Relaxed structures from a DFT study of these cases:
- Si on Ga's site with added H near the interface of amorphous SiO2 on β-Ga2O3(-201)
- Si on Ga's site near the interface of amorphous SiO2 on β-Ga2O3(-201)

They can include metastable forms and reference structures, such as a clean host or a free molecule. Learned potentials proposed many of the starting structures, and made any amorphous part.

A periodic cell (Ga59O156Si34, net moment 1 μB), relaxed in HSE06:
249
Lattice="10.5862 0 0 0.3246 10.5813 0 0 0 27.0751" pbc="T T T"
Ga 4.105 6.835 0.306
Ga 7.994 0.597 0.372
Ga 10.261 2.895 0.661
Ga 1.759 4.764 0.692
O 9.779 1.114 0.835
O 3.511 5.165 0.83
O 5.822 7.177 0.912
O 8.047 9.401 0.895
O 8.979 6.538 1.047
O 1.428 3.028 1.111
O 2.074 0.327 1.211
Ga 6.379 8.84 1.329
O 10.763 8.892 1.261
O 6.94 1.642 1.409
O 3.037 7.998 1.384
O 4.115 2.382 1.491
O 6.291 4.477 1.475
O 5.137 10.111 1.531
O 9.069 3.862 1.59
O 0.836 5.978 1.692
Ga 4.554 4.091 2.221
Ga 0.147 0.081 2.278
Ga 5.317 1.214 2.34
Ga 7.437 3.233 2.307
Ga 6.575 6.106 2.341
Ga 9.034 8.465 2.274
Ga 2.472 2.1 2.412
Ga 1.488 7.543 2.431
Ga 3.524 9.609 2.418
Ga 9.69 5.466 2.54
O 7.199 8.006 2.973
O 0.779 1.532 3.302
O 1.706 9.309 3.328
O 9.521 10.059 3.255
O 2.969 3.688 3.396
O 5.065 5.684 3.385
O 10.039 7.287 3.415
O 3.475 0.742 3.464
O 5.781 2.871 3.464
O 7.953 5.327 3.455
O 6.361 0.102 3.641
O 8.526 2.275 3.665
O 10.715 4.381 3.742
O 4.534 8.538 3.682
O 2.316 6.536 3.803
Ga 8.03 0.6 4.176
Ga 10.222 2.684 4.205
Ga 1.838 4.819 4.247
Ga 4.042 6.875 4.275
Ga 6.191 9.047 4.259
Ga 1.549 9.401 5.224
Ga 3.414 0.919 5.309
Ga 5.599 3.062 5.272
Ga 7.779 5.211 5.296
Ga 9.94 7.305 5.283
O 5.093 1.394 5.884
O 7.283 3.545 5.881
O 9.466 5.637 5.901
O 1.026 7.758 5.872
O 3.217 9.824 5.856
O 0.064 0.013 6.023
O 6.579 6.399 6.021
O 8.732 8.501 5.987
O 7.89 0.694 6.057
O 2.266 2.123 6.101
O 10.094 2.798 6.083
O 4.447 4.234 6.103
O 1.681 4.904 6.116
O 3.855 7.017 6.122
O 6.016 9.151 6.087
Ga 9.396 10.02 7.023
Ga 6.093 0.346 7.133
Ga 0.699 1.542 7.079
Ga 8.303 2.444 7.081
Ga 2.897 3.655 7.122
Ga 10.508 4.532 7.122
Ga 5.057 5.778 7.095
Ga 2.08 6.654 7.099
Ga 7.201 7.912 7.07
Ga 4.231 8.789 7.134
O 9.496 1.191 8.088
O 3.275 5.402 8.134
O 5.46 7.538 8.114
O 2.68 8.189 8.122
O 7.605 9.642 8.095
O 4.847 10.348 8.118
O 6.775 1.862 8.17
O 1.1 3.299 8.173
O 8.947 3.938 8.193
O 0.533 6.07 8.159
O 1.687 0.48 8.347
O 8.249 6.812 8.256
O 10.385 8.938 8.286
O 3.918 2.617 8.411
O 6.099 4.737 8.35
Ga 9.918 7.26 8.838
Ga 7.784 5.165 8.897
Ga 1.498 9.378 8.851
Ga 3.372 0.94 8.966
Ga 5.611 3.064 8.955
Ga 9.34 1.317 9.922
Ga 7.454 9.733 9.947
Ga 0.941 3.39 10.041
Ga 3.117 5.487 9.977
Ga 5.314 7.596 9.965
O 7.095 7.937 10.434
O 4.805 5.927 10.514
O 9.143 10.226 10.452
O 0.397 1.743 10.623
O 2.615 3.854 10.654
O 9.67 7.223 10.729
O 4.248 8.856 10.701
O 1.29 9.352 10.695
O 5.991 0.269 10.819
O 3.144 1.109 10.793
O 5.716 3.255 10.817
O 7.73 5.375 10.811
O 2.011 6.74 10.775
O 10.351 4.546 10.973
O 8.308 2.282 11.284
Si 7.979 7.012 11.612
Ga 10.196 9.139 11.627
Ga 0.493 6.151 11.693
Ga 2.716 8.341 11.696
Ga 5.745 4.918 11.842
Ga 1.474 0.668 11.913
Ga 6.426 1.783 11.893
Ga 4.651 10.436 11.929
Ga 3.522 2.782 12.038
Ga 8.755 4.113 11.979
O 8.505 8.526 12.364
O 6.446 6.605 12.507
O 10.355 0.12 12.662
O 4.781 1.582 12.741
O 2.929 9.961 12.663
O 0.617 7.839 12.835
Ga 9.129 1.402 12.93
O 4.211 4.41 12.862
O 8.847 6.08 12.895
O 1.923 2.273 12.961
O 1.411 5.144 13.037
O 3.661 7.251 12.989
O 6.984 3.802 13.171
O 5.664 9.398 13.203
O 7.49 0.71 13.319
O 9.675 3.105 13.364
Ga 7.444 9.507 13.515
Ga 3.088 5.668 13.603
Ga 5.363 7.665 13.694
Ga 0.839 3.519 13.754
Si 8.382 6.63 14.438
Si 0.544 7.884 14.47
O 7.37 7.898 14.556
Si 6.987 3.909 14.831
O 9.763 7.227 15.05
O 0.852 9.38 14.95
O 1.651 6.859 15.051
O 7.801 5.294 15.167
O 4.849 7.248 15.386
O 7.641 2.568 15.488
O 5.502 4.009 15.508
O 0.751 4.186 15.462
O 9.259 0.423 15.614
O 3.141 5.172 15.663
Si 1.5 5.5 15.954
Si 0.482 10.459 16.091
O 1.151 1.155 16.283
Si 8.093 1.293 16.373
O 3.24 2.808 16.428
Si 4.181 4.112 16.416
Si 4.868 8.042 16.75
O 3.916 9.378 16.823
O 6.854 0.37 16.876
O 6.388 8.498 17.141
Si 2.119 2.016 17.288
O 0.936 5.958 17.366
O 0.504 9.578 17.431
O 8.881 1.763 17.689
O 4.492 4.589 17.935
O 4.258 7.151 17.977
Si 6.752 9.815 17.991
O 3.022 1.059 18.193
O 8.057 4.164 18.182
O 1.296 2.953 18.326
Si 3.811 10.117 18.273
O 9.137 6.43 18.707
Si 4.868 5.925 18.814
O 6.467 6.153 18.831
Si 10.756 6.285 18.755
O 5.362 10.147 18.81
Si 8.422 2.749 18.86
Si 0.994 9.222 18.93
O 7.994 9.557 19.006
Si 7.889 5.48 19.111
O 2.584 9.451 19.121
O 0.745 7.676 19.283
O 7.064 2.204 19.56
Si 0.611 3.458 19.718
O 0.545 5.07 19.728
O 9.7 2.856 19.833
O 10.552 10.11 19.826
O 4.288 5.908 20.321
Si 9.005 9.812 20.259
O 7.897 4.979 20.644
O 8.112 0.468 21.103
Si 6.941 1.56 21.054
O 1.382 3.068 21.055
O 5.498 0.875 21.287
O 9.099 8.57 21.291
O 3.321 10.275 21.711
Si 4.384 5.592 21.928
Si 7.293 4.357 22.019
O 3.534 2.296 22.127
O 7.319 2.741 22.08
O 5.729 4.726 22.142
Si 4.132 0.817 22.154
Si 2.334 3.335 22.327
O 3.028 4.792 22.327
O 0.882 8.797 22.518
Si 9.822 8.662 22.749
Si 2.163 9.781 22.802
O 4.512 6.871 22.911
O 8.257 4.923 23.169
O 1.195 0.594 23.265
O 9.319 7.345 23.543
O 9.279 10.004 23.488
O 4.525 0.532 23.692
O 1.482 3.089 23.707
O 3.054 9.194 24.008
Si 8.27 6.23 24.122
O 6.736 6.656 24.237
Si 0.934 1.712 24.377
Si 5.223 7.188 24.369
O 5.523 8.774 24.606
Si 4.393 9.895 24.631
O 9.944 1.59 24.725
Si 9.006 0.241 24.883
O 7.693 0.73 25.648
O 8.725 5.814 25.594
O 4.297 6.692 25.575
O 1.69 1.407 25.788
O 9.928 9.692 25.897
O 4.082 10.448 26.118
O 0.236 7.227 26.303
O 1.8 9.368 26.323
Si 2.261 0.155 26.662
O 10.705 4.633 26.713
Si 0.369 8.776 26.691
Si 9.791 6.04 26.764

A periodic cell (Ga59HO156Si34, charge +2), relaxed in r2SCAN:
250
Lattice="10.5862 0 0 0.3246 10.5813 0 0 0 27.0751" pbc="T T T"
Ga 4.096 6.823 0.303
Ga 7.997 0.589 0.371
Ga 10.268 2.883 0.633
Ga 1.761 4.756 0.689
O 9.783 1.102 0.852
O 3.511 5.16 0.872
O 5.819 7.165 0.909
O 8.055 9.391 0.904
O 8.978 6.532 1.061
O 2.071 0.332 1.232
O 1.42 3.03 1.152
Ga 6.379 8.832 1.294
O 10.767 8.881 1.275
O 6.954 1.63 1.432
O 3.036 7.989 1.399
O 4.117 2.379 1.496
O 6.296 4.472 1.478
O 5.142 10.105 1.532
O 9.084 3.84 1.598
O 0.845 5.954 1.723
Ga 4.557 4.088 2.226
Ga 0.149 0.077 2.282
Ga 5.323 1.209 2.337
Ga 7.448 3.231 2.31
Ga 6.583 6.104 2.337
Ga 9.036 8.45 2.273
Ga 2.474 2.091 2.419
Ga 1.473 7.543 2.427
Ga 3.519 9.607 2.403
Ga 9.701 5.446 2.533
O 7.196 7.994 2.982
O 0.791 1.507 3.347
O 1.704 9.309 3.343
O 9.527 10.044 3.284
O 2.985 3.667 3.437
O 5.078 5.677 3.406
O 10.044 7.28 3.428
O 3.486 0.737 3.47
O 5.79 2.868 3.473
O 7.963 5.305 3.454
O 6.352 0.114 3.672
O 8.519 2.282 3.703
O 4.511 8.554 3.702
O 10.7 4.383 3.784
O 2.292 6.55 3.831
Ga 8.033 0.594 4.177
Ga 10.228 2.672 4.209
Ga 1.838 4.817 4.232
Ga 4.03 6.877 4.248
Ga 6.183 9.045 4.238
Ga 1.542 9.413 5.219
Ga 3.409 0.932 5.299
Ga 5.61 3.051 5.269
Ga 7.798 5.19 5.281
Ga 9.954 7.304 5.281
O 5.079 1.401 5.923
O 7.278 3.548 5.925
O 9.463 5.651 5.937
O 1.023 7.78 5.918
O 3.2 9.847 5.888
O 6.599 6.393 5.995
O 8.753 8.509 6.004
O 0.065 0.015 6.06
O 7.885 0.696 6.082
O 2.261 2.126 6.114
O 10.091 2.794 6.104
O 4.452 4.226 6.1
O 1.682 4.909 6.122
O 3.852 7.024 6.114
O 6.017 9.156 6.083
Ga 5.074 5.765 7.035
Ga 7.225 7.909 7.029
Ga 9.399 10.033 7.048
Ga 6.099 0.344 7.13
Ga 0.698 1.547 7.097
Ga 8.309 2.434 7.096
Ga 2.897 3.659 7.109
Ga 10.52 4.53 7.108
Ga 2.094 6.657 7.092
Ga 4.234 8.797 7.099
O 5.481 7.519 8.044
O 9.49 1.194 8.132
O 3.284 5.411 8.129
O 7.595 9.637 8.109
O 6.769 1.86 8.207
O 1.104 3.3 8.178
O 8.974 3.928 8.216
O 0.553 6.059 8.188
O 2.719 8.186 8.17
O 4.865 10.317 8.17
O 8.24 6.82 8.271
O 10.383 8.948 8.321
O 1.697 0.495 8.377
O 3.91 2.633 8.416
O 6.101 4.76 8.363
Ga 9.924 7.254 8.818
Ga 1.506 9.383 8.836
Ga 7.806 5.149 8.883
Ga 3.392 0.952 8.956
Ga 5.603 3.083 8.955
Ga 5.41 7.421 9.832
Ga 7.404 9.754 9.948
Ga 9.291 1.341 9.975
Ga 0.929 3.385 10.028
Ga 3.08 5.507 9.958
O 7.086 7.935 10.445
O 4.784 5.878 10.514
O 9.098 10.236 10.465
O 0.384 1.743 10.613
O 2.587 3.881 10.651
O 9.675 7.218 10.721
O 1.303 9.39 10.701
O 3.185 1.137 10.807
O 5.585 3.253 10.834
O 7.723 5.367 10.803
O 1.984 6.757 10.778
O 4.349 8.658 10.775
O 5.958 0.272 10.89
O 10.335 4.518 10.981
O 8.186 2.39 11.095
Si 7.998 6.984 11.598
H 4.907 8.576 11.579
Ga 10.175 9.17 11.602
Ga 0.46 6.134 11.687
Ga 2.595 8.324 11.79
Ga 1.45 0.708 11.877
Ga 6.493 1.834 11.881
Ga 8.748 4.006 11.939
Ga 5.744 4.914 11.851
Ga 3.56 2.862 12.006
Ga 4.307 0.073 12.081
O 8.518 8.512 12.361
O 6.439 6.59 12.509
O 2.947 9.992 12.636
O 10.367 0.112 12.677
O 4.842 1.697 12.825
O 0.673 7.88 12.82
O 1.954 2.287 12.933
O 4.206 4.458 12.885
O 8.873 6.079 12.884
O 1.402 5.158 13.019
O 3.653 7.282 13.021
O 7.003 3.791 13.14
O 5.622 9.34 13.104
O 7.504 0.691 13.315
O 9.686 3.011 13.352
Ga 7.408 9.495 13.446
Ga 9.231 1.238 13.502
Ga 3.068 5.695 13.645
Ga 0.848 3.522 13.723
Ga 5.389 7.612 13.768
Si 8.384 6.65 14.415
Si 0.554 7.917 14.466
O 7.326 7.904 14.524
Si 6.984 3.933 14.811
O 0.885 9.415 14.945
O 1.627 6.86 15.045
O 9.739 7.317 15.016
O 7.809 5.312 15.142
O 7.644 2.577 15.446
O 0.72 4.186 15.428
O 4.822 7.205 15.426
O 9.334 0.578 15.466
O 5.506 4.048 15.479
O 3.117 5.178 15.64
Si 1.471 5.492 15.955
Si 0.544 10.504 16.084
O 1.202 1.19 16.26
Si 8.097 1.327 16.368
O 3.263 2.821 16.386
Si 4.185 4.139 16.402
O 6.92 0.323 16.819
Si 4.854 8.04 16.778
O 3.916 9.391 16.804
O 6.391 8.485 17.117
Si 2.159 2.056 17.293
O 0.897 5.951 17.354
O 0.431 9.654 17.424
O 8.931 1.763 17.653
O 4.468 4.613 17.92
O 4.235 7.176 18.011
Si 6.778 9.794 17.978
O 3.067 1.098 18.187
O 8.074 4.151 18.16
O 1.319 2.998 18.305
Si 3.823 10.143 18.26
O 9.117 6.437 18.699
Si 4.852 5.933 18.834
O 6.455 6.141 18.802
Si 10.735 6.299 18.759
O 5.385 10.155 18.776
Si 8.453 2.741 18.852
Si 0.97 9.264 18.925
O 8.02 9.542 18.985
Si 7.878 5.468 19.099
O 2.563 9.496 19.076
O 0.73 7.707 19.234
O 7.093 2.16 19.514
Si 0.637 3.477 19.722
O 0.545 5.092 19.736
O 9.732 2.846 19.82
O 10.543 10.139 19.841
O 4.276 5.91 20.335
Si 8.997 9.801 20.274
O 7.883 4.959 20.626
Si 6.915 1.551 21.027
O 1.424 3.067 21.041
O 8.064 0.435 21.115
O 5.448 0.908 21.223
O 9.111 8.546 21.288
O 3.291 10.293 21.713
O 7.303 2.733 22.047
Si 7.279 4.351 22.015
Si 4.372 5.6 21.952
O 5.718 4.731 22.149
Si 4.125 0.815 22.159
O 3.529 2.296 22.225
Si 2.325 3.342 22.357
O 3.013 4.803 22.35
O 0.879 8.792 22.531
Si 9.819 8.65 22.759
Si 2.155 9.783 22.823
O 4.504 6.887 22.928
O 8.252 4.914 23.161
O 1.179 0.586 23.313
O 9.265 9.998 23.487
O 9.31 7.338 23.56
O 4.598 0.466 23.662
O 1.428 3.105 23.712
O 3.064 9.194 24.019
Si 8.257 6.217 24.123
O 6.721 6.636 24.25
Si 0.894 1.728 24.396
Si 5.207 7.168 24.399
Si 4.404 9.892 24.65
O 9.9 1.599 24.739
O 5.506 8.741 24.723
Si 8.982 0.232 24.883
O 8.714 5.797 25.6
O 4.264 6.628 25.583
O 7.662 0.702 25.66
O 1.63 1.444 25.832
O 9.924 9.689 25.904
O 4.068 10.514 26.111
O 0.243 7.218 26.32
O 1.806 9.377 26.341
Si 2.246 0.184 26.665
O 10.708 4.624 26.718
Si 0.373 8.775 26.691
Si 9.784 6.034 26.758

A periodic cell (Ga59HO156Si34, charge +2), relaxed in r2SCAN:
250
Lattice="10.5862 0 0 0.3246 10.5813 0 0 0 27.0751" pbc="T T T"
Ga 4.098 6.831 0.294
Ga 7.998 0.598 0.366
Ga 10.267 2.893 0.628
Ga 1.761 4.764 0.686
O 9.783 1.113 0.851
O 3.511 5.17 0.868
O 5.819 7.172 0.907
O 8.055 9.4 0.901
O 1.419 3.039 1.149
O 8.978 6.539 1.059
O 2.069 0.339 1.232
Ga 6.379 8.839 1.288
O 10.766 8.887 1.274
O 6.955 1.635 1.431
O 3.039 7.995 1.394
O 4.116 2.387 1.492
O 6.298 4.482 1.475
O 5.143 10.111 1.533
O 9.086 3.848 1.603
O 0.849 5.958 1.728
Ga 4.557 4.097 2.22
Ga 0.151 0.085 2.276
Ga 5.321 1.216 2.333
Ga 7.446 3.239 2.305
Ga 6.583 6.114 2.336
Ga 9.038 8.457 2.268
Ga 2.473 2.098 2.414
Ga 1.48 7.548 2.425
Ga 3.521 9.611 2.401
Ga 9.7 5.456 2.533
O 7.198 8.002 2.979
O 0.789 1.518 3.345
O 1.706 9.313 3.338
O 9.527 10.052 3.277
O 2.984 3.675 3.436
O 5.083 5.682 3.41
O 10.043 7.285 3.426
O 3.485 0.744 3.465
O 5.787 2.879 3.466
O 7.962 5.32 3.46
O 6.348 0.122 3.67
O 8.515 2.293 3.702
O 4.513 8.557 3.703
O 10.697 4.398 3.791
O 2.3 6.559 3.834
Ga 8.031 0.603 4.163
Ga 10.224 2.684 4.199
Ga 1.839 4.827 4.231
Ga 6.186 9.049 4.234
Ga 4.038 6.881 4.258
Ga 1.546 9.411 5.213
Ga 3.412 0.935 5.293
Ga 5.598 3.076 5.259
Ga 7.788 5.205 5.286
Ga 9.95 7.302 5.277
O 5.08 1.421 5.91
O 7.271 3.559 5.919
O 1.017 7.783 5.912
O 3.201 9.852 5.883
O 0.058 0.02 6.034
O 9.451 5.657 5.955
O 6.593 6.4 6.026
O 8.745 8.5 6.002
O 7.886 0.699 6.069
O 2.265 2.133 6.112
O 10.087 2.805 6.1
O 4.45 4.25 6.1
O 1.678 4.919 6.124
O 3.859 7.034 6.124
O 6.019 9.16 6.08
Ga 7.211 7.915 7.047
Ga 9.403 10.023 7.017
Ga 6.102 0.351 7.104
Ga 0.694 1.551 7.069
Ga 8.305 2.445 7.079
Ga 2.898 3.675 7.102
Ga 10.515 4.535 7.119
Ga 5.065 5.786 7.074
Ga 2.088 6.665 7.092
Ga 4.237 8.799 7.104
O 9.489 1.196 8.109
O 3.285 5.417 8.135
O 5.477 7.548 8.1
O 2.704 8.19 8.148
O 7.61 9.643 8.089
O 4.861 10.348 8.129
O 6.786 1.855 8.199
O 1.101 3.306 8.182
O 8.957 3.932 8.228
O 0.546 6.067 8.189
O 1.667 0.495 8.349
O 8.222 6.852 8.317
O 10.38 8.957 8.319
O 3.914 2.649 8.403
O 6.094 4.757 8.364
Ga 9.924 7.263 8.821
Ga 1.511 9.38 8.844
Ga 3.362 0.965 8.893
Ga 5.614 3.073 8.933
Ga 7.789 5.17 8.883
Ga 9.339 1.31 9.932
Ga 5.305 7.597 9.918
Ga 7.454 9.764 9.912
Ga 0.945 3.4 10.035
Ga 3.123 5.505 9.968
O 4.81 5.949 10.528
O 7.05 8.001 10.548
O 9.127 10.229 10.483
O 0.381 1.763 10.635
O 3.116 1.149 10.736
O 2.614 3.877 10.655
O 9.672 7.232 10.73
O 4.269 8.867 10.704
O 1.314 9.39 10.703
O 5.985 0.294 10.801
O 5.703 3.263 10.806
O 7.737 5.381 10.81
O 2.022 6.762 10.773
O 10.35 4.551 10.967
O 8.303 2.268 11.297
Si 8.03 6.994 11.615
Ga 10.222 9.136 11.617
Ga 0.515 6.144 11.697
Ga 2.73 8.342 11.719
Ga 5.75 4.914 11.831
Ga 4.578 10.547 11.777
Ga 1.456 0.677 11.901
Ga 6.431 1.813 11.888
Ga 3.515 2.83 12.043
Ga 8.767 4.105 11.986
H 6.109 8.879 12.066
O 8.572 8.501 12.422
O 6.489 6.557 12.551
O 10.357 0.118 12.672
O 4.773 1.579 12.72
O 2.971 9.992 12.652
O 0.673 7.844 12.82
O 1.928 2.273 12.948
O 4.22 4.43 12.871
O 8.894 6.051 12.896
O 5.837 9.246 12.937
Ga 9.134 1.396 12.981
O 1.434 5.131 13.019
O 3.708 7.257 13.001
O 6.996 3.762 13.152
O 7.486 0.677 13.348
O 9.687 3.101 13.367
Ga 3.086 5.686 13.65
Ga 7.628 9.482 13.652
Ga 0.856 3.518 13.771
Ga 5.415 7.544 13.758
Si 8.424 6.599 14.45
Si 0.588 7.892 14.464
O 7.376 7.876 14.591
Si 6.995 3.879 14.829
O 0.893 9.387 14.933
O 1.681 6.843 15.029
O 9.787 7.25 15.032
O 7.814 5.272 15.152
O 4.837 7.243 15.414
O 7.662 2.539 15.46
O 5.508 3.997 15.488
O 0.741 4.2 15.46
O 9.255 0.387 15.569
O 3.153 5.161 15.652
Si 1.512 5.499 15.976
Si 0.495 10.454 16.09
O 1.136 1.171 16.258
Si 8.104 1.267 16.37
O 3.234 2.789 16.385
Si 4.188 4.086 16.415
O 6.857 0.34 16.838
Si 4.851 8.038 16.794
O 3.903 9.374 16.83
O 6.38 8.486 17.144
Si 2.109 2.024 17.279
O 0.942 5.985 17.367
O 0.513 9.568 17.422
O 8.909 1.736 17.669
O 4.479 4.562 17.931
O 4.228 7.125 17.985
Si 6.756 9.808 17.998
O 3.01 1.068 18.186
O 8.082 4.144 18.154
O 1.294 2.984 18.297
Si 3.804 10.128 18.286
O 9.126 6.431 18.678
Si 8.441 2.729 18.848
Si 4.86 5.899 18.823
O 6.459 6.126 18.78
Si 10.745 6.293 18.768
O 5.363 10.155 18.803
Si 0.99 9.23 18.943
O 8.008 9.556 18.992
Si 7.887 5.464 19.086
O 2.583 9.454 19.131
O 0.733 7.684 19.296
O 7.073 2.177 19.524
Si 0.62 3.457 19.718
O 0.534 5.07 19.73
O 9.715 2.833 19.827
O 10.55 10.134 19.82
O 4.288 5.897 20.326
Si 9.006 9.813 20.265
O 7.886 4.971 20.62
Si 6.927 1.56 21.035
O 1.417 3.055 21.036
O 8.091 0.458 21.106
O 5.47 0.898 21.25
O 9.11 8.563 21.287
O 3.304 10.297 21.721
Si 4.376 5.597 21.944
Si 7.288 4.36 22.01
O 7.316 2.743 22.055
Si 4.134 0.821 22.166
O 3.538 2.303 22.205
O 5.725 4.734 22.151
Si 2.328 3.342 22.343
O 3.014 4.804 22.337
O 0.882 8.8 22.528
Si 9.822 8.664 22.754
Si 2.16 9.788 22.822
O 4.503 6.888 22.919
O 8.262 4.929 23.153
O 1.182 0.591 23.311
O 9.272 10.013 23.486
O 9.311 7.355 23.561
O 4.583 0.489 23.681
O 1.441 3.108 23.706
O 3.062 9.198 24.024
Si 8.259 6.23 24.116
O 6.721 6.643 24.244
Si 0.905 1.735 24.393
Si 5.208 7.176 24.387
O 9.912 1.609 24.747
O 5.509 8.75 24.706
Si 4.402 9.897 24.652
Si 8.988 0.245 24.881
O 8.712 5.808 25.596
O 4.266 6.64 25.576
O 7.667 0.719 25.656
O 1.646 1.45 25.828
O 9.919 9.698 25.906
O 4.072 10.502 26.122
O 0.243 7.225 26.32
O 1.802 9.385 26.34
Si 2.248 0.188 26.664
O 10.705 4.633 26.718
Si 0.37 8.783 26.689
Si 9.78 6.043 26.753
